First-principles data

At the HSE level, Cd on Ge's site in rutile GeO2 [P42/mnm] (in its lowest form at each charge) (remark: not checked against measurements) shows a ΔE^f (q = -2, EF = Ev, hydrostatic, ΔV/V0 = -1.5%) of 379 meV, a ΔE^f (q = -2, EF = Ev, hydrostatic, ΔV/V0 = +1.5%) of -366 meV, a strain-induced shift in formation energy under -2% in-plane biaxial strain on (001), q = -2, EF = E_VBM of 636 meV, a strain-induced shift in formation energy under +2% in-plane biaxial strain on (001), q = -2, EF = E_VBM of -504 meV, a formation energy change ΔE_form at the VBM for defect charge -2 (uniaxial stress ∥ [100], -1% strain) of 88 meV and a formation energy change ΔE_form at the VBM for defect charge -2 (uniaxial stress ∥ [100], +1% strain) of -70 meV. According to HSE, Fe(i) in tantalum(V) nitride [Cmcm] (remark: a lower state may be missing; this method missed its lab check on levels) has a ZPL energy for electron capture by the +3 charge state of 1.79 eV, a relaxation energy for electron capture in charge state +3 of 0.42 eV, a mean phonon energy of the q → q − 1 electron-capture transition with q = +3 of 67 meV, a lower-bound Huang-Rhys factor for capture of an electron by the defect with charge +3 of 6.3, a classical ΔEb for nonradiative electron capture at charge +3 of 1.10 eV and an emission maximum assuming radiative electron capture by a center of charge +3 of 1.37 eV. At the HSE06-D3//r²SCAN+rVV10 level, PCl3 adsorbed on bare monoclinic HfO2(-111) (coverage 0.76 per nm², intact) (remark: not checked against measurements; at best metastable, as a reacted form is lower in r2SCAN+rVV10) shows an energy of adsorption, negative when adsorption is favorable of -1.26 eV. At the GGA-PBEsol level, migration of the S(N)–V(N) pair in WC-type tantalum nitride (path: the lowest for long-range travel within one plane) (remark: not checked against measurements) shows a diffusion barrier of 4.52 eV. According to r²SCAN+rVV10, the reaction N-AlMe2* + NH2 → N-AlMe(CH2)* + NH3 (hydrogen abstraction by a radical; following N-H* + AlMe3 → N-AlMe2* + CH4; the grafted Al is bonded to one N and one NH2 of the surface) on AlN(10-10) with every surface Al capped by one NH2 and every surface N by one H (0.93 nm² supercell) (remark: not checked against measurements) has a reactant Ead (negative for exothermic adsorption) of -0.38 eV. According to PBEsol on r²SCAN geometries, Os on Si's site in NbSi2 [P6222] (remark: not checked against measurements) has a defect formation energy of dissolved Os, chemical potentials fixed by bulk Os and bulk Si of 2.48 eV. At the DD-r²SCAN level, As on Ge's site next to a vacancy of Ge in diamond-cubic Ge [Fd-3m] (in its lowest form at each charge) (remark: the spin is unsure) shows a relaxation volume in charge state -1 with the Fermi level at the valence band maximum of -15.8 Å3, a relaxation volume of the defect with charge -1, electron chemical potential at the CBM of -23.5 Å3, a dE_f/dε_∥ ((001) biaxial strain, tension positive, charge state -1, EF = E_VBM) of 95 meV/%, a strain sensitivity of the defect formation energy under [110] uniaxial tensile stress, signed minimum over orientations (q = -1, Fermi level at VBM) of 14 meV/% and an upper limit over orientations of the formation energy vs. tensile strain slope, uniaxial stress along [110], charge -1, Fermi energy at the valence band edge of 79 meV/%. At the HSE level, P on Si's site next to Sn on Si's site in alpha-quartz SiO2 [P3221] (in its lowest form at each charge) (remark: the supercell may bias an open shell's anisotropy; not checked against measurements) shows a slope of the defect formation energy versus biaxial strain in the (001) plane (tensile positive) for charge state 0 of -30 meV/%, a strain derivative of the defect formation energy for uniaxial stress along [100] (tensile strain positive), charge state 0, minimum over defect orientations of -37 meV/% and a rate of change of the formation energy with uniaxial-stress tensile strain along [100], q = 0, highest value over orientations of 18 meV/%. At the r²SCAN+rVV10 level, the band of the N-H stretch of weakly hydrogen-bonded NH bonded to two Si (2 modes per cell) at the reacting site before the step N-H* + SiHCl3 → N-SiHCl2* + HCl on β-Si3N4(0001) with NH2 and NH coverages of 6.0 and 6.0 nm⁻² (cell area 1.5 nm²) (remark: such values missed their lab check in r2SCAN+rVV10; rough for a hydrogen-bonded group) shows a Morse-corrected vibrational frequency of 3222 cm⁻¹. According to r²SCAN, an O atom (bonded to 4 Zn at 1.94 to 2.05 Å) in a-In–Ga–Zn–O with cation ratio In:Ga:Zn = 1:3:6 (pristine structure from quench run 7) (remark: such values missed their lab check; a learned potential made the glass) has a ¹⁷O NMR quadrupolar coupling parameter C_Q of -1.79 MHz and an EFG asymmetry parameter η of 0.07. According to G0W0@ωB97X-D3(BJ)//ωB97X-D3(BJ), gaseous NbCl4(SMe) (name: tetrachloro(methanethiolato)niobium) (remark: not checked against measurements) has an IE of occupied level 13, numbered from the top with degenerate levels merged of 20.7 eV, an IE of occupied level 14, numbered from the top with degenerate levels merged of 24.5 eV, an IE of occupied level 15, numbered from the top with degenerate levels merged of 24.8 eV and an IE of occupied level 16, numbered from the top with degenerate levels merged of 25.3 eV. At the r²SCAN+rVV10 level, the ligand transfer F* + Zn(acac)2 → acac* + ZnF(acac), which hands acac to the added Al atom (originally bonded to 5 F) on α-AlF3(01-12) with an added AlF3 monomer (1.92 nm² surface cell) (remark: not checked against measurements) shows a lowest bound-state energy found, referenced to the separated reactants of -2.96 eV. According to r²SCAN+rVV10, the reaction AsH2C(CH3)3(g) → AsHC(CH3)3* + H* (dissociative adsorption; AsHC(CH3)3 goes to the Ga atom and H to the Sb atom) at two bonded surface atoms (bare Ga and bare Sb) on clean (110) face of GaSb (1.58 nm² surface cell) (remark: not checked against measurements) has a pre-reaction adsorption energy, negative when bound of -0.98 eV and an energy of the product relative to the separated reactants of -0.65 eV. According to r²SCAN, Ta(Cd) in cadmium telluride (total magnetization (μB): 1 for q = +2, 2 for q = +1) (remark: this method missed its lab check) has a (+/2+) thermodynamic transition level above the valence band edge of 0.30 eV and a (+/2+) thermodynamic transition level below the conduction band edge of 0.88 eV. According to r²SCAN+rVV10, Cd adatom on a free-standing 1T-HfS2 monolayer containing a single top-layer S vacancy (adsorbed from above) (remark: this method missed its lab check) has a vertical displacement from the sheet midplane, upward positive of 1.97 Å. At the LAK on r²SCAN geometries level, an In atom (neighbours O at 2.08, 2.13, 2.14, 2.41 and 2.58 Å; nearest metal Ga at 3.10 Å; 1.93 Å from the defect) with the most spin in its sphere at an O vacancy with one H 3.2 Å away (charge 0; as H on metal; the missing O was bonded to 3 In and 1 Ga; the metals nearest to the vacant site are In at 1.9 Å, Zn at 2.1 Å, In at 2.3 Å, Ga at 3.0 Å and Ga at 3.5 Å) in reduced-density amorphous InGaZnO4 (ρ = 5.53 g cm⁻³) (remark: not checked against measurements; a learned potential made the glass; the isotropic part lacks core polarization; this form is never the stable one in HSE06) shows a ¹¹⁵In isotropic hyperfine coupling constant of 3849 MHz, a smallest-magnitude eigenvalue of the In-115 hyperfine matrix of 3773 MHz, a second-strongest principal hyperfine coupling to the indium-115 nucleus of 3780 MHz and a strongest principal hyperfine coupling to the indium-115 nucleus of 3993 MHz. At the PBEsol ΔSCF on r²SCAN+rVV10 geometries level, a surface Ti atom (bonded to 5 N, and to Cl of the adsorbate; 0.1 Å below the adsorbate-free surface's top heavy atom) beside the adsorbed product of the step AlMe2Cl → AlMeCl* + Me* on pristine TiN (100) facet (θ = 0.86 nm⁻²) (remark: its lab check passed, but had no case like this; the program warned about the relaxation's electronic state; its calibration, in a metal, may not carry over; the product may have lower forms) shows a binding energy of the Ti 2p3/2 photoemission line (zero at the Fermi level, calibrated using one measured line) of 454.87 eV. At the optB88-vdW//rev-vdW-DF2 level, the decomposition of surface-bound SiH2I2 to surface-bound SiH2I and I on Si-terminated CoSi2(111) bearing an EtCp precoverage of 3.4 per nm² (surface cell area 1.49 nm²) (remark: not checked against measurements; the layer rearranges into a higher form than its reference, and a lower one may exist; the layer has a lower arrangement that the search missed) shows a reaction energy at infinite separation of the adsorbed species of -0.86 eV. At the GGA-PBEsol level, a single Ge adatom on the Al(100) surface (remark: the same calculation in r2SCAN+rVV10 missed its lab check on barriers) shows an adatom migration barrier for hopping in the most favourable direction of 0.790 eV and an activation energy for adatom exchange with a surface atom of 0.621 eV. At the r²SCAN level, an O atom (bonded to 4 In; 2.98 Å from the defect) at interstitial H (charge -1; as a hydroxyl; nearest metals In at 2.6 Å, In at 2.6 Å, In at 2.7 Å, Zn at 2.9 Å and In at 2.9 Å) in amorphous indium zinc oxide with an atomic In:Zn ratio of 5:1 (remark: not checked against measurements; a learned potential made the glass; it may ionize in a larger cell; metals trap two of the electrons, and in HSE06 such forms are almost never as stable as charge +1; includes a lasting rearrangement of the glass; without the cell's charged background, about 0.2 eV higher per unit of positive charge; with the core hole its sign may differ) shows an initial-state ΔBE(O 1s) vs. the O mean in the defect-free film of 0.16 eV and an O 1s BE shift (initial state only, same atom, defective minus pristine) of 0.25 eV. According to ωB97X-D3(BJ), the gas-phase ligand exchange MoO2(acac)2 + BCl3 → MoO2(acac)Cl + BCl2OC(CH3)(CHC(CH3)(O)) (acac: acetylacetonate) has a d(Mo-O) for the reacting bond of reactant 1 of 2.00 Å, a Mayer bond order of the first reactant's reacting molybdenum–oxygen bond of 0.95, a q_Hirshfeld(Mo) in the first reactant of 0.93 e, a bond distance d(B–Cl) (reactant 2, reacting bond) of 1.74 Å, a Mayer bond order of the reacting B-Cl bond in the second reactant of 1.33 and a B Hirshfeld charge (reactant 2) of 0.16 e. According to RPBE//rev-vdW-DF2, Si3H8 adsorbed on Ni-terminated δ-Ni2Si(100) (axes b < a < c) precovered with 5.7 Cl per nm² (surface cell area 1.05 nm²) (remark: the same calculation in rev-vdW-DF2 missed its lab check on clean surfaces; an adsorbed state may be short-lived; it may split as it lands) has an Ead (negative = bound) of -0.41 eV. At the transition-state theory on r²SCAN+rVV10 level, the etch step (*Si)2(*SiCl)SiCl + H2O(g) → (*Si)2SiCl(OH) + *SiHCl (H2O breaking the Si-Si dimer bond) on Si(100)-(2×1):Cl with one Cl per dimer atom (1.18 nm² surface cell) (remark: this method missed its lab check on barriers) shows a log base 10 of the per-second reaction rate constant of the adsorbed species at 25 °C of -12.1, a log base 10 of the per-second reaction rate constant of the adsorbed species at 250 °C of -1.7 and a log base 10 of the per-second reaction rate constant of the adsorbed species at 600 °C of 3.9. At the PW6B95-D3(BJ)//ωB97X-D3(BJ) level, the gas-phase proton-transfer reaction IrH(PF3)4 + HCl → IrCl(PF3)4 + H2 (remark: the same calculation in ωB97M-V missed its lab check on transition metals' reaction enthalpies) shows an enthalpy of reaction at 298 K of 16.7 kJ mol⁻¹.